Computed values

We ran band alignment in G0W0 (on r2SCAN's bands) on a (001)-oriented surface of Sr3Ga2O6 in I4/mmm, #139 and found that its ionisation energy by G0W0 is 5.68 eV and its electron affinity by G0W0 at the most stable face is 2.21 eV.

We ran band alignment in G0W0 (on r2SCAN's bands) on a (0001)-oriented surface of Cd2P2Se6 (cadmium phosphorus triselenide) in R-3, #148 and found that its ionisation energy by G0W0 is 6.78 eV and its electron affinity by G0W0 at the most stable face is 4.39 eV.

When the (100) surface of cubic BaTiO3 in Pm-3m is calculated with band alignment in G0W0 (on r2SCAN's bands) (remark: from the mean of two faces 4.0 eV apart; the crystal distorts in a learned potential), the ionisation energy by G0W0 is 5.73 eV and the electron affinity by G0W0 is 2.40 eV. Experiment gives BaTiO3 (phase not stated) an electron affinity of 3.82 eV (conduction band minimum relative to vacuum).

We ran band alignment in G0W0 (on r2SCAN's bands) on a (111)-oriented surface of SnSe2 (tin(IV) selenide) in Fdd2, #43 and found that its ionisation energy by G0W0 is 7.14 eV, its electron affinity by G0W0 is 4.34 eV, its margin for making hydrogen at pH 7 by G0W0 is -0.31 eV, its margin for making oxygen at pH 7 by G0W0 is 1.89 eV and its limiting margin for splitting neutral water by G0W0 at the most stable face is -0.31 eV. In experiments on SnSe2 (P-3m1), the electron affinity is 5.18 eV (n-type).

When a (0001)-oriented surface of ilmenite-type sodium bismuthate(V) is calculated with band alignment in G0W0 (on r2SCAN's bands), the ionisation energy by G0W0 is 7.08 eV, the electron affinity by G0W0 is 4.02 eV, the margin for making hydrogen at pH 7 by G0W0 is 0.00 eV, the margin for making oxygen at pH 7 by G0W0 is 1.83 eV and the limiting margin for splitting neutral water by G0W0 at the most stable face is 0.00 eV.

When a (110)-oriented surface of Sn6GeO8 in F-43m, #216 is calculated with band alignment in G0W0 (on r2SCAN's bands), the ionisation energy by G0W0 is 6.11 eV, the electron affinity by G0W0 is 3.27 eV, the barrier for holes from rutile TiO2 by G0W0 is -2.07 eV, the limiting barrier from rutile TiO2 by G0W0 is -2.07 eV and the barrier for electrons from rutile TiO2 by G0W0 at the most stable face is 1.51 eV.

We ran band alignment in G0W0 (on r2SCAN's bands) on the (01-120) surface of CdIn4P4Se in R3m and found that its ionisation energy by G0W0 is 6.06 eV and its electron affinity by G0W0 at the most stable face is 4.76 eV.

When a (100)-oriented surface of Pr3Si6N11 in P4bm, #100 is calculated with band alignment in G0W0 (on r2SCAN's bands) (remark: 4f levels left out), the ionisation energy by G0W0 is 5.81 eV and the electron affinity by G0W0 is 1.12 eV.